{"formula": "thermal TiSi2 ALD on Si-terminated C49-TiSi2(021) (a < c < b) using Ti(C6H6)2/SiH3Cl cycles", "case": "doses: 10 Pa for 2 s then 100 Pa for 10 s, with 5 s purges", "xc": "a mean-field microkinetic model on RPBE//rev-vdW-DF2 (worse than guessing on published processes)", "remark": "this model missed its lab check; growth from the precursor alone may be false; the model has no sink for the precursor's carbon, so any that stays limits growth; some by-products' volatility is assumed; saturation is unsure, as dense layers rebuild the surface; no growth of TiSi2; that may be false, as this functional puts deposition too far uphill", "net GPC (Si, 100 °C) [atoms/nm²]": 0.00, "net GPC (Ti, 100 °C) [atoms/nm²]": 0.00, "net GPC (Si, 200 °C) [atoms/nm²]": 0.00, "net GPC (Ti, 200 °C) [atoms/nm²]": 0.00, "net GPC (Si, 300 °C) [atoms/nm²]": 0.00, "net GPC (Ti, 300 °C) [atoms/nm²]": 0.00}
{"formula": "three-pulse thermal ALD process for TaSi2 with Ta(CH3O)5 first, SiCl4 second and H2 third on Si-terminated TaSi2(10-12)", "case": "doses: 10 Pa for 2 s then 100 Pa for 10 s then 100 Pa for 10 s, with 5 s purges", "xc": "a mean-field microkinetic model on optB88-vdW//rev-vdW-DF2 (worse than guessing on published processes)", "remark": "this model missed its lab check; growth from the precursor alone may be false; the model has no sink for the precursor's carbon, so any that stays limits growth; some by-products' volatility is assumed; saturation is unsure, as dense layers rebuild the surface; no growth of TaSi2, with solid C favoured; that may be false, as this functional puts deposition too far uphill", "net GPC (Si, 300 °C) [atoms/nm²]": 0.016, "net GPC (Ta, 300 °C) [atoms/nm²]": 0.0082}
{"formula": "thermal ALD of Ti5Si3 on Si/Ti-terminated Ti5Si3(0001) from Ti(CH3)2Cp2, then SiHCl3, then H2", "case": "doses: 10 Pa for 2 s then 100 Pa for 10 s then 100 Pa for 10 s, with 5 s purges", "xc": "a mean-field microkinetic model on rev-vdW-DF2 (worse than guessing on published processes)", "remark": "this model missed its lab check; the model has no sink for the precursor's carbon, so any that stays limits growth; some by-products' volatility is assumed; saturation is unsure, as dense layers rebuild the surface; no growth of Ti5Si3, with solid TiC favoured; that may be false, as this functional puts deposition too far uphill", "net GPC (Si, 200 °C) [atoms/nm²]": -0.061, "net GPC (Ti, 200 °C) [atoms/nm²]": -0.10}
{"formula": "sequential thermal exposure of Ni/Si-terminated NiSi(111) to the amidinate Ni(iPr-amd)2 and then SiH3Cl for NiSi ALD", "case": "doses: 10 Pa for 2 s then 100 Pa for 10 s, with 5 s purges, iPr-amd: N,N'-diisopropylacetamidinate", "xc": "a mean-field microkinetic model on r²SCAN+rVV10//rev-vdW-DF2 (worse than guessing on published processes)", "remark": "this model missed its lab check; growth from the precursor alone may be false; the precursor already loosens a ligand as it lands; the model has no sink for the precursor's carbon, so any that stays limits growth; some by-products' volatility is assumed; no growth of NiSi, with solid SiC favoured; that may be false, as this functional puts deposition too far uphill; not yet steady", "net GPC (Si, 100 °C) [atoms/nm²]": 0.0071}